First-principles data

1. (111)-oriented bixbyite-phase Y₂O₃ with HBr adsorbed on its previously bare surface at an areal density of 4.6 nm⁻², 1.94 nm² cell: r2SCAN+rVV10 (remark: a rebuilt layer, which a real surface needn't reach; from a provisional projection) pre-modification mean ICOHP of the back bonds to O that survive, at surface Y that becomes bonded to 1 added Br -3.77 eV, average Y-O back-bond ICOHP after surface modification (unbroken bonds, surface Y with 1 added Br) -3.35 eV
2. HCl-covered tetragonal SrTiO₃(001), TiO₂-terminated, at 7.4 HCl per nm², starting from the bare surface, 1.21 nm² cell: r2SCAN+rVV10 (remark: a rebuilt layer, which a real surface needn't reach; from a provisional projection) pre-modification mean ICOHP of the back bonds to O that survive, at surface Ti that becomes bonded to 1 added Cl -4.84 eV, average Ti-O back-bond ICOHP after surface modification (unbroken bonds, surface Ti with 1 added Cl) -4.49 eV
3. α-Al₂O₃(11̄02) (initially bare) at a coverage of 8.2 HF/nm², 1.22 nm² cell: r2SCAN+rVV10 (remark: from a provisional projection) pre-modification mean ICOHP of the back bonds to O that survive, at surface Al that becomes bonded to 1 added F -5.00 eV, average Al-O back-bond ICOHP after surface modification (unbroken bonds, surface Al with 1 added F) -4.22 eV